DFT results

* CoAl6Ge2 (P-62m), (10-10) surface, 23.0 Å film: r2SCAN electronic density of states near the Fermi level (within about 0.2 eV) 0.252 states/eV per atom
* orthorhombic platinum boride (Pt2B) (Fddd), (010) surface plane, 6.4 Å film: r2SCAN+SOC (remark: doubtful) electronic density of states near the Fermi level (within about 0.2 eV) 0.390 states/eV per atom
* orthorhombic intermetallic CaLa2Ni2(100) surface (Cmmm), 6.2 Å film: HISS electronic density of states near the Fermi level (within about 0.2 eV) 0.764 states/eV per atom
* tetragonal intermetallic LaPtAuAl2(100) surface (P4/nmm), 6.6 Å film: r2SCAN electronic density of states near the Fermi level (within about 0.2 eV) 0.689 states/eV per atom
* orthorhombic yttrium palladium germanide (YPdGe2) (Cmcm): PBEsol electronic density of states near the Fermi level (within about 0.2 eV) 0.317 states/eV per atom
* Y8ZnAl2 (C2/m), (100) surface, 8.8 Å film: HSE06 electronic density of states near the Fermi level (within about 0.2 eV) 0.549 states/eV per atom
* tetragonal hafnium tantalum carbide (HfTaC2) (P4/nmm), (100) surface plane, 6.4 Å film: PBEsol electronic density of states near the Fermi level (within about 0.2 eV) 0.457 states/eV per atom
* cubic intermetallic VTc (Pm-3m): r2SCAN electronic density of states near the Fermi level (within about 0.2 eV) 0.343 states/eV per atom, mean carrier speed at the Fermi energy 6.279 10⁵ m/s
* HfB12 (Fm-3m), (001) surface, 11.0 Å film: PBEsol electronic density of states near the Fermi level (within about 0.2 eV) 0.158 states/eV per atom
* orthorhombic intermetallic Y3Ir(100) surface (Pnma), 3.6 Å film: r2SCAN electronic density of states near the Fermi level (within about 0.2 eV) 1.380 states/eV per atom
* orthorhombic intermetallic Ni5In(100) surface (Cmmm), 3.6 Å film: HSE06 electronic density of states near the Fermi level (within about 0.2 eV) 0.315 states/eV per atom, electron spin polarization in an energy window around EF -22.17 %, largest atomic spin magnetic moment 1.030 Bohr magnetons
* orthorhombic tantalum iridium silicide (TaIrSi) (Pnma), (001) surface plane, 3.6 Å film: TASK electronic density of states near the Fermi level (within about 0.2 eV) 0.866 states/eV per atom
* tetragonal intermetallic Zr2ZnIn(100) surface (I4/mmm), 4.3 Å film: r2SCAN electronic density of states near the Fermi level (within about 0.2 eV) 1.699 states/eV per atom
* tetragonal intermetallic MgY2Cu2 (P4/mbm): HSE06 (remark: doubtful) electronic density of states near the Fermi level (within about 0.2 eV) 0.812 states/eV per atom
* tetragonal intermetallic SrAu2Ag2(100) surface (I4/mmm), 6.2 Å film: PBEsol (remark: doubtful) electronic density of states near the Fermi level (within about 0.2 eV) 0.383 states/eV per atom
* intermetallic NiAl2, (100) thin film, about 8 Å thick ({100} on the underlying tetragonal axes), with Si for the outermost Al: OFR2 (remark: doubtful) electronic density of states near the Fermi level (within about 0.2 eV) 0.347 states/eV per atom
* tetragonal intermetallic CaTaIr (P4/nmm): r2SCAN-L electronic density of states near the Fermi level (within about 0.2 eV) 0.665 states/eV per atom
* Zr2TiIr2In3 (Amm2), (010) surface, 19.3 Å film: MS-B86bl electronic density of states near the Fermi level (within about 0.2 eV) 0.544 states/eV per atom
* rhombohedral intermetallic VMo4(0001) surface (R-3m), 13.4 Å film: r2SCAN electronic density of states near the Fermi level (within about 0.2 eV) 0.820 states/eV per atom
* tetragonal intermetallic NiCu4Al5 (P4/mmm): r2SCAN electronic density of states near the Fermi level (within about 0.2 eV) 0.210 states/eV per atom
* cubic intermetallic CaPdBi(110) surface (F-43m), 11.8 Å film: HSE06 electronic density of states near the Fermi level (within about 0.2 eV) 0.396 states/eV per atom
* tetragonal intermetallic SrMgAu5(100) surface (I-4m2), 10.7 Å film: HSE12 electronic density of states near the Fermi level (within about 0.2 eV) 0.310 states/eV per atom
* rhombohedral gold tin antimonide (Au2SnSb) (R3m): MS-B86bl electronic density of states near the Fermi level (within about 0.2 eV) 0.441 states/eV per atom, mean carrier speed at the Fermi energy 9.784 10⁵ m/s
* TiWP2 (P-3m1), (10-10) surface, 11.0 Å film: r2SCAN+SOC electronic density of states near the Fermi level (within about 0.2 eV) 0.721 states/eV per atom
* cubic intermetallic ZrIr2Zn (Fm-3m): r2SCAN-L electronic density of states near the Fermi level (within about 0.2 eV) 0.122 states/eV per atom
* cubic intermetallic Ca2PdAu (Fm-3m): BEEF-vdW electronic density of states near the Fermi level (within about 0.2 eV) 0.469 states/eV per atom, mean carrier speed at the Fermi energy 6.756 10⁵ m/s
* tetragonal ordered W1.5Mo0.5Cr(110) surface (P4/mmm), 6.5 Å film: HSE06 electronic density of states near the Fermi level (within about 0.2 eV) 0.611 states/eV per atom
* hexagonal intermetallic YPt2Al (P63/mmc): r2SCAN electronic density of states near the Fermi level (within about 0.2 eV) 0.496 states/eV per atom
* orthorhombic titanium aluminum oxide (Ti3AlO) (Cmcm), (110) surface plane, 5.8 Å film: PBEsol electronic density of states near the Fermi level (within about 0.2 eV) 1.092 states/eV per atom
* BaCu2Al (R-3m), (10-10) surface, 6.2 Å film: HSEsol electronic density of states near the Fermi level (within about 0.2 eV) 0.367 states/eV per atom
* tetragonal lanthanum palladium germanide (LaPd4Ge2) (P42/mnm), (001) surface plane, 9.8 Å film: MS-B86bl electronic density of states near the Fermi level (within about 0.2 eV) 0.682 states/eV per atom
* Ta4PtNi (P4/mcc), (101) surface, 7.8 Å film: PBEsol electronic density of states near the Fermi level (within about 0.2 eV) 0.948 states/eV per atom